r2SCAN+SOC predicts that neutral antisite Ag on the Pt sublattice ($\mathrm{Ag_{Pt}}$) (site 3 of 3) in tetragonal Pt$_{5}$AgZn$_{4}$ (P4/mmm, tetragonal) (supercell of 40 atoms) has an electronic DOS in a window of about ±0.4 eV centered on the Fermi energy of 0.242 states/eV per atom.
TM predicts that NbSnPt2S8 (C2/m) has an electronic DOS in a window of about ±0.4 eV centered on the Fermi energy of 0.210 states/eV per atom.
HISS gives Ge replacing In ($\mathrm{Ge_{In}}$) (next to 1 N) in monoclinic ordered In$_{1.5}$Al$_{0.5}$NAs (Cm, monoclinic) (substitution level 1/12) an electronic DOS in a window of about ±0.4 eV centered on the Fermi energy of 0.062 states/eV per atom.
DFT-PBEsol predicts that tetragonal Mg$_{2}$Pd$_{9}$Au (P4/mmm, tetragonal) has an electronic DOS in a window of about ±0.4 eV centered on the Fermi energy of 0.861 states/eV per atom.
DFT-PBEsol predicts that Co replacing Cu ($\mathrm{Co_{Cu}}$) (site 1 of 2) in tetragonal PtNiCu$_{2}$ (I$\bar{4}$m2, tetragonal) (Co doping level: 6.25%) (remark: doubtful: the average over energy may be far from the value at the Fermi level itself, and can even change the other way) has an electronic DOS in a window of about ±0.4 eV centered on the Fermi energy of 1.110 states/eV per atom.
revTPSS predicts that In replacing Mg ($\mathrm{In_{Mg}}$) in cubic MgNi$_{4}$Sb (F$\bar{4}$3m, cubic) (substitution level 1/4) has an electronic DOS in a window of about ±0.4 eV centered on the Fermi energy of 0.949 states/eV per atom.
hybrid DFT (HSE06) gives VPd2Ag (P4/mmm) an electronic DOS in a window of about ±0.4 eV centered on the Fermi energy of 0.619 states/eV per atom.
HSEsol gives Bi replacing Ge ($\mathrm{Bi_{Ge}}$) in hexagonal Hf$_{3}$Ti$_{2}$Ge$_{3}$ (P6$_{3}$/mcm, hexagonal) (substitution level 1/12) an electronic DOS in a window of about ±0.4 eV centered on the Fermi energy of 0.402 states/eV per atom.
SCAN predicts that TiNbGe (P-62m) has an electronic DOS in a window of about ±0.4 eV centered on the Fermi energy of 0.734 states/eV per atom.
DFT (r2SCAN) gives Zn replacing Al ($\mathrm{Zn_{Al}}$) (11-fold site) in trigonal Pt$_{2}$Al$_{3}$ (P$\bar{3}$m1, trigonal) (substitution level 1/27) an electronic DOS in a window of about ±0.4 eV centered on the Fermi energy of 0.188 states/eV per atom.
DFT (r2SCAN) gives As replacing S ($\mathrm{As_{S}}$) (next to 3 Cr and 1 Ni) in tetragonal Cr$_{4}$NiGaS$_{8}$ (I$\bar{4}$m2, tetragonal) (substitution level 1/16) (remark: doubtful) an electronic DOS in a window of about ±0.4 eV centered on the Fermi energy of 0.259 states/eV per atom, a spin polarization near the Fermi level of 76.47 %, a cell spin magnetic moment of 20.85 μ_B and a maximum local spin moment of 3.005 μ_B.
optB88-vdW predicts that Sr substituting for Ca in 6R-CaSi2 (R-3m) (1 in 8) has an electronic DOS in a window of about ±0.4 eV centered on the Fermi energy of 0.175 states/eV per atom.
SG4 gives orthorhombic HfZr$_{2}$N (Immm, orthorhombic) an electronic DOS in a window of about ±0.4 eV centered on the Fermi energy of 0.590 states/eV per atom.
hybrid DFT (HSE06) gives a neutral N interstitial defect ($\mathrm{N_{i}}$) in tetragonal Y$_{5}$Si$_{3}$ (I4/mcm, tetragonal) (supercell of 32 atoms) an electronic DOS in a window of about ±0.4 eV centered on the Fermi energy of 0.747 states/eV per atom.
DFT (r2SCAN) gives orthorhombic CuCN$_{2}$ (Cmcm, orthorhombic) (remark: doubtful) an electronic DOS in a window of about ±0.4 eV centered on the Fermi energy of 0.307 states/eV per atom.
DFT-PBEsol predicts that CuAl2O4 (Fd-3m) has an electronic DOS in a window of about ±0.4 eV centered on the Fermi energy of 0.488 states/eV per atom, a spin polarization near the Fermi level of -68.83 % and a maximum local spin moment of 0.635 μ_B.
mTASK gives neutral antisite Cu on the Ir sublattice ($\mathrm{Cu_{Ir}}$) in monoclinic La$_{2}$Ir$_{2}$Cu (C2/m, monoclinic) (supercell of 30 atoms) an electronic DOS in a window of about ±0.4 eV centered on the Fermi energy of 0.514 states/eV per atom.
DFT-PBEsol predicts that Zr replacing La ($\mathrm{Zr_{La}}$) (15-fold site) in monoclinic LaPtSn$_{2}$ (P2$_{1}$/m, monoclinic) (substitution level 1/8) has an electronic DOS in a window of about ±0.4 eV centered on the Fermi energy of 0.382 states/eV per atom.
DFT (r2SCAN) gives a neutral Ge-site vacancy ($\mathrm{V_{Ge}}$) (site 4 of 7) in rhombohedral Sn$_{5}$Si$_{2}$Ge$_{7}$ (R3m, rhombohedral) (supercell of 42 atoms) an electronic DOS in a window of about ±0.4 eV centered on the Fermi energy of 0.181 states/eV per atom.
HSE03 gives Co replacing Ni ($\mathrm{Co_{Ni}}$) (next to 1 Ti and 7 Zn) in trigonal TiNi$_{3}$Zn$_{2}$ (P$\bar{3}$m1, trigonal) (Co doping level: 16.7%) an electronic DOS in a window of about ±0.4 eV centered on the Fermi energy of 0.574 states/eV per atom.
DFT (r2SCAN) predicts that rhombohedral Hf$_{2}$TiVN$_{4}$ (R$\bar{3}$m, rhombohedral) has an electronic DOS in a window of about ±0.4 eV centered on the Fermi energy of 0.474 states/eV per atom.
hybrid DFT (HSE06) gives neutral antisite Al on the Rh sublattice ($\mathrm{Al_{Rh}}$) (site 3 of 5) in tetragonal Rh$_{14}$CuAl (P4/mmm, tetragonal) (supercell of 32 atoms) an electronic DOS in a window of about ±0.4 eV centered on the Fermi energy of 0.760 states/eV per atom.
TM predicts that monoclinic Nb$_{6}$C$_{5}$ has an electronic DOS in a window of about ±0.4 eV centered on the Fermi energy of 0.352 states/eV per atom.
HSEsol predicts that hexagonal LaAlGe (P6$_{3}$/mmc, hexagonal) (remark: doubtful) has an electronic DOS in a window of about ±0.4 eV centered on the Fermi energy of 0.269 states/eV per atom.
DFT (r2SCAN) gives a neutral O-site vacancy ($\mathrm{V_{O}}$) (next to 1 Cu and 1 Fe) in tetragonal BaLa$_{4}$FeCu$_{4}$O$_{13}$ (P4/m, tetragonal) (supercell of 46 atoms) an electronic DOS in a window of about ±0.4 eV centered on the Fermi energy of 0.136 states/eV per atom, a spin polarization near the Fermi level of 8.59 % and a maximum local spin moment of 3.712 μ_B.
BEEF-vdW predicts that Zr3PdZn8 (Cm) has an electronic DOS in a window of about ±0.4 eV centered on the Fermi energy of 0.617 states/eV per atom.
DFT-PBEsol predicts that monoclinic Sc$_{4}$Rh$_{2}$CoNi (C2/m, monoclinic) has an electronic DOS in a window of about ±0.4 eV centered on the Fermi energy of 0.583 states/eV per atom.
DFT (r2SCAN) gives Mo replacing Nb ($\mathrm{Mo_{Nb}}$) (next to 6 Nb and 2 Ti) in tetragonal TiNb$_{8}$ (I4/mmm, tetragonal) (substitution level 1/24) an electronic DOS in a window of about ±0.4 eV centered on the Fermi energy of 1.372 states/eV per atom.
hybrid DFT (HSE06) predicts that Tl substituting for Al in SrNiAl2 (Cmcm) (1 in 16) has an electronic DOS in a window of about ±0.4 eV centered on the Fermi energy of 0.388 states/eV per atom.
DFT (r2SCAN) predicts that a neutral Si-site vacancy ($\mathrm{V_{Si}}$) in hexagonal Co$_{5}$Si$_{3}$ (P6$_{3}$/mcm, hexagonal) (supercell of 32 atoms) has an electronic DOS in a window of about ±0.4 eV centered on the Fermi energy of 0.557 states/eV per atom, a spin polarization near the Fermi level of -47.23 %, a cell spin magnetic moment of 22.3 μ_B and a maximum local spin moment of 1.708 μ_B.
DFT (r2SCAN) gives As replacing Al ($\mathrm{As_{Al}}$) in tau-MnAl (substitution level 1/16) an electronic DOS in a window of about ±0.4 eV centered on the Fermi energy of 0.506 states/eV per atom, a spin polarization near the Fermi level of -32.68 % and a maximum local spin moment of 2.877 μ_B.
r2SCAN+rVV10 gives Ti6Ir7Al16 (Fm-3m) an electronic DOS in a window of about ±0.4 eV centered on the Fermi energy of 0.523 states/eV per atom.